ordered W₀.₇₅Mo₀.₂₅S₂ (Imm2), -4.5% strain along [100], no Poisson relaxation | GFN1-xTB (tight binding) | E(ε) − E(0) 23.64 meV atom⁻¹ | uniaxial stress (+ tensile, − compressive) -10.53 GPa
ordered Ga₀.₅Al₀.₅As₀.₅Sb₀.₅ (P3m1), -2% (0001) biaxial strain | rev-vdW-DF2 | hole eff. mass (directional harmonic avg.) 0.157 m0